First-principles data

Calculations on lanthanum scandate (LaScO3) in P2/m with PBEsol yield a formation enthalpy of -3.61 eV atom⁻¹.
Calculations on BaPbZr2O6 in Pmm2 with PBEsol yield a formation enthalpy of -2.97 eV atom⁻¹.
With BLYP, we obtain for ordered MnS0.5Se0.5 in P3m1 (remark: not the ground state) a formation enthalpy of -0.62 eV atom⁻¹.
Calculations on Cd3Se2Te in P-3m1 with PBEsol yield a formation enthalpy of -0.39 eV atom⁻¹.